First-principles data

1. Nb2Cr2CaO9 (space group Aea2, no. 41): r²SCAN magnetization M 0.43 μB per atom
2. dimanganese arsenide (Mn2As) (space group P4/nmm, no. 129): LDA magnetization M 0.00 μB per atom
3. NiPtMn2 (space group Cmmm, no. 65): GGA-PBE magnetization M 2.14 μB per atom
4. calcite-type chromium borate: GGA-PBEsol magnetization M 0.00 μB per atom
5. PbGaV6 (space group Pm-3, no. 200): GGA-PBE magnetization M 0.22 μB per atom
6. cobalt chloride (CoCl2), freestanding sheet, +3.6% equibiaxial in-plane strain: LDA magnetization M 1.00 μB per atom
7. magnesium manganite (MgMn2O4) (space group Cmc21, no. 36): vdW-DF-C09 magnetization M 0.00 μB per atom [observed: MgMn2O4 (phase not stated): saturation moment per atom = 0.029 μB (4.2 K, approximate)]
8. CaCu5-type lanthanum pentanickel, biaxially strained by -1% in the (0001) plane: r²SCAN magnetization M 0.27 μB per atom
9. PtFeMn6N2 (space group P4/mmm, no. 123): GGA-PBE (remark: doubtful) magnetization M 1.33 μB per atom
10. SnB2CrO6 (space group P-1, no. 2): PBE+U magnetization M 0.00 μB per atom
11. rock salt holmium arsenide, biaxially strained by -1.5% in the (110) plane: GGA-PBE (remark: not the ground state) magnetization M 1.92 μB per atom
12. Ba2MnCoO6 (space group P4/mmm): r²SCAN magnetization M 0.70 μB per atom
13. MnZn3 (space group Pm-3m, no. 221): LDA (remark: not the ground state) magnetization M 0.46 μB per atom
14. NiClI (space group R3m, no. 160): B3LYP magnetization M 0.67 μB per atom
15. Sn2Pd2Eu (space group P4/nmm, no. 129): GGA-PBEsol magnetization M 1.38 μB per atom
16. Mn2SSe (space group C2/m), +1.6% uniaxial strain along [001]: HSE06 magnetization M 0.00 μB per atom